PBE0-D3(BJ) on r2SCAN+rVV10 geometries gives the reaction Ge-Ge + HCl → Ge-Cl + H-Ge of one molecule with one Ge-Ge bond in GeSe in the amorphous state (cleaving one typical 2.47 Å bond, attacked Ge center with 2 Se and 2 Ge ligands, leaving Ge with 2 Se and 2 Ge, angles to the bond at the leaving atom 91°, 102° and 151°) (remark: a learned potential made the glass; the highest of 2 saddles; a higher saddle may lie on the way) a calculated gamma-point energy gap of the simulation cell at the TS geometry of 1.96 eV.
PBE0-D3(BJ) on r2SCAN+rVV10 geometries gives the reaction Al-O + H2O → Al-OH + H-O of one molecule with one Al-O bond in LaAlO$_{3}$ in the amorphous state (at a single typical bond 1.73 Å long, where the attacked aluminum has 4 Al–O bonds and the leaving oxygen has 2 O–Al and 2 O–La bonds, the reacting one at 84°, 118° and 131° to the others) (remark: a learned potential made the glass; the attacked bond doesn't fully break) a calculated gamma-point energy gap of the simulation cell at the TS geometry of 6.03 eV and a calculated HOMO–LUMO gap of the product cell at Γ of 5.90 eV.